Q: What does r2SCAN+rVV10 give for an α-In2Se3-type monolayer of GaInS2Se (S-Ga-Se-In-S from the bottom) (the polar form is the one with its fourfold metal below, lowest form kept from a search in a 1×1 cell, on the polar form's lattice, space group P3m1) (remark: not checked against measurements; only roughly relaxed, and may have returned to the polar or another known form)?
A: The E − E_polar is -2.00 meV per 5-atom cell, the magnitude of the electrostatic potential step across it is 1.53 V and the vertical distance between the topmost and bottommost atoms is 6.28 Å.

Task: estimate the RPBE molecular dynamics result for one impact of a neutral 5 eV Cl atom on β-Si3N4(0001) (clean, reconstructed surface) (impacting along the normal, with in-plane distances of 1.78 Å from N (0.8 Å below the surface top) and 0.46 Å from Si (1.9 Å below the surface top), at 0 K) (remark: not checked against measurements; one trajectory, not a mean).
Answer: relaxed depth of the Cl that stays, relative to the highest host atom, positive downward -1.2 Å and number of slab bonds broken and not re-formed between the remaining atoms after relaxation 0.00

Q: What does HSE give for chlorine substituting for oxygen next to hafnium substituting for zirconium (ClO–HfZr) in monoclinic ZrO2 (charge 0, spin 1/2, on the O site with 3 Zr at a mean 2.09 Å, about C1 symmetry, nucleus: Zr with 7 O at 2.06 to 2.30 Å, 3.3 Å from the atom with the most spin) (remark: hardly checked against measurements for such a metal; much of the isotropic part may be the PAW potential's error; the isotropic part is numerically unsure by about 3 MHz; the orbital term is left out, and may be large; the isotropic part lacks core polarization)?
A: The isotropic component of the ⁹¹Zr hyperfine tensor is 4.51 MHz.

Q: What does r2SCAN+rVV10 give for a surface Si atom (bonded to Cl and 2 Si, and to O of the adsorbate; 1.8 Å below the adsorbate-free surface's top heavy atom) beside reacted H2O2 (split into H2O (with no bond to the surface) and O (on Si)) on Si(111), with one Cl on each top Si atom (coverage 0.87 per nm²) (remark: other products may be lower)?
A: The r(Si-Cl) is 2.05 Å, the shortest Si–Si bond is 2.32 Å, the maximum bond distance r_max(Si–Si) is 2.33 Å and the d(Si–O_ads) is 1.61 Å.

Task: estimate the r²SCAN result for a freestanding 3.21 nm thick membrane with (001) surface orientation, made of TiAl3 (I4/mmm, tetragonal) (Al3Ti-type (D022), 15 atomic planes, Al-terminated top and bottom, 300 K, transport direction [010], resolved by projection onto atomic spheres).
Answer: G_surf/G_total (ballistic, surface states having over 75% of their weight within 5 Å of the surface) 5 %

Q: What does optB86b-vdW on r2SCAN geometries give for Li impurity in TaN (P-6m2, hexagonal) (Δμ_i ≤ 0 and vacancy E_f ≥ 0 as the only bounds on the rich limits, no limits from other compounds) (remark: the same calculation in r2SCAN missed its lab check; a structure wasn't relaxed in its final electronic state; this route is in doubt)?
A: The equilibrium activation energy Q for diffusion via Ta vacancies in the Ta-rich limit, measured from its lowest-energy site is 5.81 eV and the activation energy for Ta-vacancy-mediated diffusion at equilibrium under N-rich conditions, referenced to the most stable site is 3.14 eV.

Q: What does LAK + Boltzmann transport with a constant mean free path give for TaS3 (C2/m, monoclinic) (r2SCAN-optimized geometry with lattice parameters b < c < a) (remark: not checked against measurements; without dispersion, so weakly bound layers or chains may lie too far apart)?
A: The orbital contribution to the transverse MR ratio (3-axis avg., B·λ = 100 T·nm) is 2.2 %, the orbital contribution to the transverse MR ratio (3-axis avg., B·λ = 1000 T·nm) is 110 %, the orbital contribution to the longitudinal magnetoresistance at Bλ = 100 T nm, averaged over x, y and z is 2.0 % and the orbital contribution to the longitudinal magnetoresistance at Bλ = 1000 T nm, averaged over x, y and z is 59 %.

Q: What does PBEsol with a finer k-mesh on r2SCAN+rVV10 geometries give for a short-circuited TaC(111)/Ga0.67Sc0.33N(0001)/TaC(111) capacitor with a wurtzite film and Ta-terminated electrodes (8 cation planes in the film, cation-ordered with zigzag chains of the minority species, lattice mismatch taken up by straining the rock-salt TaC, sharp-interface monodomain model) (remark: the same calculation in HSE06 missed its lab check; a band edge may be pinned at the Fermi level)?
A: The electron Schottky barrier height with polarization pointing away from the interface is 1.03 eV, the electron injection barrier at the electrode to which the polarization points is 0.24 eV, the hole Schottky barrier height with polarization pointing away from the interface is 1.99 eV and the hole SBH at the interface on the head side of the polarization vector is 2.78 eV.

Task: estimate the ωB97M-V without VV10//ωB97X-D3(BJ) result for gaseous TiCl4(thf) (name: tetrachloro(tetrahydrofuran)titanium) (remark: not checked against measurements).
Answer: mean static electronic polarisability 21.7 Å^3

Q: What does r²SCAN give for a Ga atom (bonded to 5 O at 1.88 to 2.10 Å) (the lower in coupling of 2 such) in a-In–Ga–Zn–O with cation ratio In:Ga:Zn = 2:1:1 (quenched, defect-free, sample ID 8) (remark: such values missed their lab check; a learned potential made the glass)?
A: The ⁷¹Ga quadrupolar coupling constant C_Q is -18.7 MHz and the quadrupolar asymmetry is 0.77.

Task: estimate the rev-vdW-DF2//r2SCAN+rVV10 result for the reaction PH2* + H* → PH* + H2(g) (elimination from an adsorbed fragment; the group's H leaves with the other site's H) at the two atoms of one dimer (Ge-PH2 and Ge-H) on otherwise H-covered Ge(001)-2×1 (2.56 nm² cell) (remark: not checked against measurements; its electronic state is in doubt; the path's product lies well above the lowest).
Answer: reverse barrier from the adsorbed products -0.06 eV

Q: What does r2SCAN on r2SCAN+rVV10 geometries give for reacted SiHCl3 (split into Cl3Si (on Pd) and H (on Pd)) on pristine palladium (111) substrate (coverage 0.95 × 10¹⁴ cm⁻²) (remark: other products may be lower)?
A: The work function after adsorption is 5.64 eV.

Task: estimate the r2SCAN ΔSCF result for titanium substituting for aluminum next to yttrium substituting for aluminum (TiAl–YAl) in wurtzite AlN (P63mc, hexagonal) (charge +1, atom: N with 1 Ti at 1.88 Å, 2 Al at 1.89 Å and 1 Y at 2.20 Å, 1.9 Å from the defect) (remark: such values missed their lab check).
Answer: change in nitrogen 1s binding energy from its perfect-crystal value 0.44 eV, N 1s initial-state CLS vs. defect-free bulk 0.86 eV and final-state contribution to the N 1s core-level shift relative to the perfect crystal -0.42 eV

Task: estimate the r2SCAN+rVV10 result for a C atom (in C6H17HfN2O; bonded to 2 H, N and C; one of 2 alike) of the adsorbed product of the step O-Hf(NEtMe)3* + H2O → O-Hf(NEtMe)2(OH)* + HNEtMe (earlier: Hf(NEtMe)4 binds at O-H and loses NEtMe as HNEtMe) on hydroxylated hexagonal La2O3(0001), with 10.0 OH per nm² (coverage 0.83 per nm²) (remark: one of several forms of this termination; the surface is metastable, as it has a lower form; the product may have lower forms).
Answer: shortest C–H bond 1.10 Å, max. C-H bond distance 1.11 Å, r(C-N) 1.45 Å, r(C-C) 1.53 Å and perpendicular height above the outermost heavy atom of the adsorbate-free substrate 3.6 Å

Q: What does HSE06 on r2SCAN geometries give for an O atom (bonded to 2 Ga and 1 Zn; 3.41 Å from the defect) at an O vacancy (charge +2; the missing O was bonded to 1 Ga and 2 Zn; nearest metals Zn at 2.4 Å, Zn at 2.5 Å, Ga at 3.0 Å, Zn at 3.1 Å and Ga at 3.3 Å) in a-In–Ga–Zn–O with cation ratio In:Ga:Zn = 1:1:2 (remark: such values missed their lab check; a learned potential made the glass)?
A: The ¹⁷O C_Q is 5.32 MHz.

Q: What does r2SCAN+rVV10 give for SiHCl3 on unpassivated, bare Al(111) (adsorbed as the whole molecule, 0.91 per square nanometre) (remark: partly dissociated, with a bond stretched by over 18%; at best metastable, as a reacted form is lower in r2SCAN+rVV10)?
A: The shortest Si(adsorbate)-Al(surface) bond length is 2.52 Å, the shortest Cl(adsorbate)-Al(surface) bond length is 2.31 Å, the largest change in Si–Cl bond distance upon adsorption is 0.474 Å and the largest change in Si–H bond distance upon adsorption is 0.015 Å.

Q: What does r2SCAN+rVV10 give for the band of the antisymmetric C-H stretch of CH2 bonded to two C (one mode per cell) at the reacting site before the step O-Ru(EtCp)* + N2H4 → O-Ru(NHNH2)* + EtCpH (earlier: Ru(EtCp)(dmpd) binds at O-H and loses dmpd as Hdmpd; dmpd = 2,4-dimethylpentadienyl) on α-cristobalite SiO2(101) slab bearing 4.9 single silanols (≡Si-OH) per square nanometer of surface (in-plane cell area of 1.6 nm²) (remark: not checked against measurements)?
A: The IR intensity per cell from the dynamic dipole normal to the surface is 3.9 km/mol.

Task: estimate the r2SCAN on HSE06 geometries result for interstitial nitrogen (N_i) in B4 ZnO (charge 0, spin 1/2, about Cs symmetry, nucleus: O with 4 Zn at 1.96 to 1.97 Å, 3.21 Å from the atom with the most spin, mean of 2 alike) (remark: the sign means little, as η is near 1).
Answer: e²qQ/h for ¹⁷O 0.69 MHz

Task: estimate the rev-vdW-DF2 result for an ordered monolayer of the thiol C10H5F17S (R-SH → RS* + ½ H2, R = 1H,1H,2H,2H-perfluorodecyl) on pristine (111) facet of Rh (grafting density 3.22 molecules/nm², 2 per simulation cell) (remark: this kind of calculation missed its lab check; such changes were mostly too negative).
Answer: WF shift vs. uncoated substrate -0.12 eV

Q: What does TASK give for a Ga vacancy with added 3 H near the interface of SiO2 on the polar faces of GaN (in the GaN, 3.3 Å away from interface 1 with SiO2, gallium face (0001)) (remark: one site in one model; one charge is only metastable; the same calculation in HSE06 missed its lab check)?
A: The E_t − E_v (+1/0), GaN is -0.16 eV.

Task: estimate the RPBE result for B diffusion along the coincidence interface of Rh(111) with β-Si3N4(0001) (matched at 25:3 surface cells, rotated by 30°, Si3N4 strained by 2% and 2%) (remark: the same calculation in r2SCAN missed its lab check; an idealized interface).
Answer: energy of the segregated solute minus that at its most stable site in bulk Rh -0.80 eV

Q: What does ωB97M-V/SMD//B3LYP-D4 with no outer waters give for [Cu(NO3)3]2− in water (distorted trigonal planar, singlet, ligand bound by 3 O; ligand, in any protonation state: nitrate)?
A: The lowest copper–ligand O Wiberg bond order is 0.09 and the highest Cu–O Wiberg bond index to the ligand is 0.16.

Task: estimate the CCSD(T)//ωB97X-D3(BJ) result for the homogeneous gas reaction in which WBr5 and SiCl4 swap ligands to yield WBr4Cl and SiBrCl3 (remark: not checked against measurements; strong spin-orbit coupling is left out).
Answer: enthalpy change of the reaction at 298 K 10.1 kJ/mol

Task: estimate the RPBE result for diffusion of the Ni vacancy along the coincidence interface of Si-terminated NiSi2(111) with O-terminated α-quartz SiO2(0001) (7:4 surface unit cells, twist angle 19.1°, in-plane strain in SiO2 of 2.4% and 2.4%) (remark: the same calculation in r2SCAN missed its lab check; an idealized interface; may depend on the cell's width).
Answer: segregation energy relative to the same defect in bulk NiSi2 (negative = favourable) -1.60 eV

Task: estimate the rev-vdW-DF2 result for bond scission in SiH3N(CH3)2* to give N(CH3)2* and SiH3* on Si-terminated TaSi2(10-12) with a pre-existing Cl adlayer of 7.9 atoms per nm² (in-plane cell area 1.53 nm²) (remark: this method missed its lab check on clean surfaces' barriers; the layer has a lower arrangement that the search missed; the surface itself rearranges; the layer rearranges into a higher form than its reference, and a lower one may exist; may include a further rebuilding of the surface).
Answer: ΔE_TS relative to the clean surface (gas-phase reference for both) 1.32 eV

Task: estimate the r2SCAN on HSE06 geometries result for Ga on In's site next to Mo on In's site in bixbyite In2O3 (Ia-3) (charge +2, spin 1/2, on the In site with 6 O at a mean 2.19 Å and the In site with 6 O at a mean 2.19 Å, about C1 symmetry, nucleus: In with 6 O at 2.15 to 2.35 Å, 3.36 Å from the atom with the most spin).
Answer: ¹¹⁵In nuclear quadrupole coupling constant 195 MHz and ∫(ρ↑ − ρ↓) dV over the atom's Voronoi cell 0.003 electrons

Task: estimate the RPBE//rev-vdW-DF2 result for the reaction Ir(C2H4)2(Cp)* → Ir(C2H4)2* + (Cp)* on Si-terminated IrSi(011) (axes b < a < c) (remark: this method puts whole depositions too far uphill).
Answer: reaction energy with each species adsorbed separately -1.68 eV

Task: estimate the LAK on r2SCAN geometries result for an In atom (with a share of the trapped electrons; neighbours O at 2.16, 2.18 and 2.19 Å; nearest metal In at 3.20 Å; 1.82 Å from the defect) at an O vacancy (charge 0; the missing O was bonded to 4 In; nearest metals In at 1.8 Å, In at 2.0 Å, In at 2.4 Å, In at 2.7 Å and In at 3.9 Å) in a-In–Ga–Zn–O with cation ratio In:Ga:Zn = 10:1:1 (remark: such values missed their lab check, which had only other elements; a learned potential made the glass).
Answer: QCC C_Q for In-115 -322 MHz and quadrupolar asymmetry 0.47

Q: What does r²SCAN give for an O atom (bonded to 2 Ga and 1 Zn at 1.84 to 1.97 Å) in non-crystalline Ga-Zn oxide of metal composition Ga:Zn = 5:1 (quenched, defect-free, sample ID 3) (remark: such values missed their lab check; a learned potential made the glass)?
A: The ¹⁷O C_Q is 5.69 MHz and the quadrupolar asymmetry is 0.30.

Q: What does optB88-vdW//rev-vdW-DF2 give for ScCp2Cl adsorbed on Al/Sc-terminated Al3Sc(111) precovered with 6.9 Cl per nm² (in-plane cell area 2.03 nm²) (remark: the same calculation in rev-vdW-DF2 missed its lab check on clean surfaces; an adsorbed state may be short-lived)?
A: The adsorption energy E_ads (negative = bound) is -1.35 eV and the shift in adsorption energy vs. the clean surface (positive if weaker) is 0.16 eV.

Task: estimate the r2SCAN+rVV10 result for 2H-WSe2 (space group P63/mmc) with Os replacing 4.17% of the W atoms (6.7×10²⁰ cm⁻³) (bulk layered crystal, periodic array of neutral dopants, at the undoped r2SCAN+rVV10 lattice, a competing form, site symmetry -6m2) (remark: not checked against measurements).
Answer: ΔE with respect to the energetically preferred structure of site symmetry mm2 0.37 eV, average distance from Os to its nearest neighbors 2.503 Å, Os off-center displacement 0.00 Å and net magnetisation per impurity atom 1.84 μB

Task: estimate the r²SCAN result for an H interstitial defect near the Si3N4–GaN(1-100) interface (amorphous Si3N4 layer, 4.6 Å away from interface 2, bonded to 1 nitrogen when the charge is +1 and to 1 silicon when it is -1) (remark: one site in one model; a metastable level in HSE06; the same calculation in HSE06 missed its lab check).
Answer: E_t − E_v (0/-1), GaN 1.09 eV